Simulation summary

| Crystal | Symmetry | Functional | Result |
|---|---|---|---|
| Mg11Sr3 | Immm | r²SCAN | d_NN(Mg–Mg) 2.96 Å; shortest Sr–Mg distance 3.58 Å |
| Y3Sb2As | I4/mmm | r2SCAN+rVV10 | shortest Y–As distance 2.90 Å; shortest Y–Sb distance 3.04 Å |